[r2SCAN meta-GGA] polar orthorhombic HfO2 (space group Pca2₁), (011) film, equibiaxial strain -2%, single domain, long axis labelled 1, polarization axis labelled 3 with its sense taken from the fluorite parent (remark: not checked against measurements): elastic constant C44 = 97 GPa, elastic constant C55 = 105 GPa, elastic constant C66 = 150 GPa